Crystal, Symmetry, System, Method, Remark, Result
hexagonal copper(I) phosphide, -, "antimony-on-phosphorus substitution (Sb(P)), 1 in 6", HSE06, doubtful: it includes the strain energy of another functional's geometry, substitutional energy 1.02 eV
RuPtNiAl3, P4mm, "neutral vacancy on the nickel sublattice (V(Ni)), 24-atom cell, from the pure elements", HSE06, doubtful: it includes the strain energy of another functional's geometry, E_form 1.59 eV
Cu3AsS4, P-43m, "silicon-on-copper substitution (Si(Cu)), 1 in 12", r2SCAN, -, average DOS within approximately ±0.4 eV of the Fermi level 0.365 states/eV per atom
NiAs-type magnesium telluride, P6_3/mmc, "titanium-on-magnesium substitution (Ti(Mg)), 1 in 36", SCAN+rVV10, -, net spin magnetization integrated over the cell 2 μB; maximum local spin moment 1.505 μB
Cu2GeTe3 (copper germanium telluride), Cm, "carbon-on-germanium substitution (C(Ge)), 1 in 5", PET-OMAD-S (machine-learned potential), -, substitutional energy 3.13 eV
MgV4AlC2, P-6m2, "neutral Al vacancy, 32-atom cell", optB88-vdW, -, average DOS within approximately ±0.4 eV of the Fermi level 0.726 states/eV per atom
CaRu2P2, I4/mmm, "neutral vacancy on the calcium sublattice (V(Ca)), 25-atom cell", optB88-vdW, -, average DOS within approximately ±0.4 eV of the Fermi level 0.363 states/eV per atom
K4Ru2OCl10, I4/mmm, "Ca substituting for K (12-fold site), 12.5% Ca", PBEsol, -, net spin magnetization integrated over the cell 1 μB; maximum local spin moment 0.154 μB
BaGe7As10P2, P-1, -, r2SCAN, -, average distance between As and its 3 nearest neighbours 2.459 Å
Pd3Te, -, "(110) film, about 14 Å thick, with Pt for the outermost Pd", HSE06, "doubtful: the cells may differ in a second way, such as a distortion that only some of them made, so their differences needn't come from the stated change", average DOS within approximately ±0.2 eV of the Fermi level 0.404 states/eV per atom
CaCoGa4, Pmma, -, r2SCAN, -, ΔEf -0.39 eV per atom
Ta2Ge(100), Pnma, 6.8 Å film, HSEsol, -, average DOS within approximately ±0.2 eV of the Fermi level 0.469 states/eV per atom
Zr2Se, P6_3/mmc, -, PBEsol, -, average DOS within approximately ±0.2 eV of the Fermi level 0.534 states/eV per atom
HfZrVN3, Imm2, -, r2SCAN, -, unit cell dimension a 3.195 Å; lattice parameter b 4.469 Å; length of lattice vector c 9.408 Å; theoretical density 8.968 g/cm3; ⟨dNN⟩ 2.216 Å; shortest interatomic distance 2.190 Å
CaMn4Al8, I4/mmm, "neutral Al-on-Mn antisite, 26-atom cell", HISS, not the ground state; doubtful, average DOS within approximately ±0.4 eV of the Fermi level 0.288 states/eV per atom
Sc6ZnBi2, P-62m, -, HSE06, -, average DOS within approximately ±0.2 eV of the Fermi level 0.698 states/eV per atom